Task: estimate the DFT-r2SCAN result for Y4Rh7Ge6 (Im-3m).
Answer: V/N 17.2 Å³ per atom

Q: What does DFT-r2SCAN give for BaFe2AsP (I4mm)?
A: The V/N is 20.4 Å³ per atom.

Task: estimate the DFT-r2SCAN result for Fr2BaAm2O7 (I4/mmm).
Answer: V/N 19.2 Å³ per atom

Task: estimate the r2SCAN+rVV10 result for Tl5Nb2S4Br9 (Immm).
Answer: V/N 28.6 Å³ per atom

Q: What does r2SCAN+rVV10 give for C22H26N4O2S2 (P-1)?
A: The V/N is 9.2 Å³ per atom.

Task: estimate the r2SCAN+rVV10 result for K4Ce3InS8 (R-3m).
Answer: V/N 26.9 Å³ per atom

Task: estimate the DFT-r2SCAN result for Co2HfSi (Cmcm).
Answer: V/N 13.5 Å³ per atom

Task: estimate the DFT-r2SCAN result for CaMgAuGa (C2/m).
Answer: V/N 21.7 Å³ per atom